At the ωB97X-D3(BJ) level, the gas-phase abstraction WOF4 + CH3 → WOF3 + CH3F shows a C–F internuclear separation for the new bond in the second-listed product of 1.39 Å, a Mayer bond order of the new C-F bond in the second product of 0.86 and a q_Hirshfeld(C) in product 2 of -0.01 e. According to hybrid DFT (HSE06), Os on Si's site in α-quartz SiO2 (P3221) (charge +1, spin 1/2, about C2 symmetry, nucleus: Os with 4 O at 1.80 to 1.83 Å, part of the defect and with the most spin) (remark: transition-metal guests' couplings missed their lab check; much of the isotropic part may be the PAW potential's error; the PAW potential made test molecules' isotropic parts too large; the orbital term is left out, and may be large; the isotropic part lacks core polarization; in a test radical the isotropic part was over 25% off the all-electron value) has a ¹⁸⁹Os A-tensor principal component of least magnitude of -350 MHz, an intermediate-magnitude principal value of the ¹⁸⁹Os hyperfine tensor of -441 MHz and a strongest principal component of the osmium-189 hyperfine interaction of -617 MHz. According to HISS, a Si dangling bond (backed by two N and one O) with added Cl near the interface of Si4O5N2 on Si(001) (distance from interface 1 into the amorphous Si4O5N2: 1.9 Å) (remark: one site in one model; the site was built around H, so may be tight; a lower structure may be missing; not checked against measurements) has an E(products) − E(reactants) for passivation by atom exchange with molecular Cl2, with εF at silicon midgap of -2.61 eV and a ΔE_pass (from HCl, 1/2 H2 released, EF at Si midgap, negative if exothermic) of -1.59 eV. According to rev-vdW-DF2, the loss of one Br atom from adsorbed SiBr2CH3 to the Mo(110) surface, leaving SiBrCH3* and Br* (remark: a reactant or product has no intact minimum; further bonds break past the saddle) has a dTS(Si-Br), breaking bond of 2.68 Å, a ν‡ (magnitude of the imaginary frequency, fixed slab) of 41 1/cm, a net atomic Bader charges summed over the adsorbate in the transition state of -0.64 e and a ΔE_ZPE‡ for the forward reaction of 0.00 eV. At the r2SCAN + T-matrix and Boltzmann transport level, a substitutional Fe impurity at the B site in boron nitride (F-43m) (charge q = 0, 2S = 5) (remark: this method missed its lab check; leaves out scattering by the defect's spin or reorientation) shows a defect concentration for a 10% reduction in lattice thermal conductivity at room temperature of 3.5e+18 per cm³ and a defect concentration for a 50% reduction in lattice thermal conductivity at room temperature of 6.6e+19 per cm³. According to HSE06 on r2SCAN geometries, an O atom (bonded to 1 In, 1 Ga and 1 Zn; 3.56 Å from the defect) at an O vacancy holding two H (charge 0; as two H on metals; the missing O was bonded to 2 In, 1 Ga and 1 Zn; nearest metals In at 2.0 Å, Ga at 2.3 Å, In at 2.5 Å, Zn at 2.5 Å and Zn at 3.4 Å) in amorphous InGaZnO4 of low density (4.75 g/cm³) (remark: such values missed their lab check; a learned potential made the glass) has a ¹⁷O QCC (C_Q) of 5.31 MHz. According to harmonic transition-state theory on r2SCAN+rVV10//rev-vdW-DF2, dissociation of cyclo[C(CH2CH3)CH2CH2CH2CH2]* into cyclo[C(CH2CH3)CH2CH2CH2CH]* and H* on the Ni-terminated (100) slab of δ-Ni2Si (b < a < c) (remark: the same calculation in rev-vdW-DF2 missed its lab check on barriers) has a log10 of the rate constant of the forward reaction in s⁻¹ at 200 °C of 13.0, a log10 of the rate constant of the forward reaction in s⁻¹ at 300 °C of 13.1, a log10 of the rate constant of the forward reaction in s⁻¹ at 400 °C of 13.1 and a common logarithm of the rate constant of the back reaction in s⁻¹ per site, at 300 °C and unit coverages of 8.9. At the DD-PBE0 on HSE06 geometries level, the complex formed by a substitutional In impurity at the Hf site and an O monovacancy in monoclinic hafnium(IV) oxide (charge 0, spin 1/2, on the O site with 3 Hf at a mean 2.08 Å, about C1 symmetry, nucleus: O with 3 Hf at 2.14 to 2.21 Å and 1 In at 2.19 Å, 2.19 Å from the atom with the most spin) (remark: this charge is never the stable one) shows an isotropic hyperfine parameter a for ¹⁷O of -33.8 MHz, an axial component of the ¹⁷O hyperfine tensor, (A∥ − A_iso)/2 of -5.55 MHz, a ¹⁷O nuclear quadrupole coupling e²Qq/h of -1.48 MHz and a ∫(ρ↑ − ρ↓) dV over the atom's Voronoi cell of 0.040 electrons. According to optB86b-vdW on r2SCAN geometries, a substitutional Fe impurity at the Si site in titanium disilicide (Fddd) (remark: not checked against measurements) has a solution energy of Fe relative to bulk Fe and bulk Si of 1.48 eV. At the LAK on r2SCAN geometries level, a Ga atom (neighbours O at 1.79, 1.84, 1.87 and 1.87 Å; nearest metal Ga at 3.08 Å; 2.82 Å from the defect) at interstitial H (charge +1; as a hydroxyl; nearest metals Ga at 2.4 Å, In at 2.6 Å, Zn at 2.6 Å, Ga at 2.8 Å and In at 3.1 Å) in amorphous oxide with a metal composition of In:Ga:Zn = 3:2:1 (remark: such values missed their lab check; a learned potential made the glass; the sign means little, as η is near 1) shows a ⁷¹Ga C_Q of -14.0 MHz and a quadrupolar asymmetry parameter ηQ of 0.93. At the r2SCAN-D4//ωB97X-D3(BJ) level, the gas-phase dissociation SiHBrI → SiBrI + H (remark: not checked against measurements) shows a bond dissociation energy (BDE) at 0 K of 2.25 eV. At the DFT (r2SCAN) level, the W-C pair (W on Cu's site and interstitial C) in Cu (Fm-3m) (108-site supercell, 1.90 Å apart, sharing 4 host neighbours, C beside 5 Cu) shows a relaxation volume change ΔV_rel on pairing of 0.8 Å^3, a max. displacement of a matrix atom of 0.17 Å, a q_Bader(W) of 0.82 e, a minimum W-Cu distance of 2.55 Å, a W off-site displacement of 0.11 Å and a q_Bader(C) of -1.09 e.